Simulation summary

We ran r2SCAN+rVV10 on a neutral Pd vacancy (next to 4 Bi and 8 Pd) in MnPd6Bi intermetallic in P4/mmm, tetragonal (32-atom simulation cell) and found that its DOS near E_F (about ±0.4 eV) is 0.589 states/eV per atom, its spin polarization ratio near the Fermi energy is -0.96 %, its cell spin magnetic moment is 19.32 μB and its maximum spin magnetic moment on a single atom is 4.330 μB.
We ran r2SCAN on a vanadium atom occupying a Ti lattice site in TiFeSi (titanium iron silicide) in P-62m, hexagonal (1 of 9 replaced) and found that its DOS near E_F (about ±0.4 eV) is 0.573 states/eV per atom, its spin polarization ratio near the Fermi energy is 12.02 %, its cell spin magnetic moment is 9.44 μB and its maximum spin magnetic moment on a single atom is 1.485 μB.
We ran PBEsol on a neutral Pt vacancy (14-fold site) in Pt3Ni5GeSi3 in Pm (24-atom cell) and found that its DOS near E_F (about ±0.4 eV) is 0.313 states/eV per atom.
When an Au atom occupying a Co lattice site (site 5 of 6) in Ir3Co11 intermetallic in P-6m2, hexagonal (Au doping level: 9.09%) is calculated with HSE06, the DOS near E_F (about ±0.4 eV) is 0.366 states/eV per atom, the spin polarization ratio near the Fermi energy is -26.45 %, the cell spin magnetic moment is 22.57 μB and the maximum spin magnetic moment on a single atom is 2.370 μB.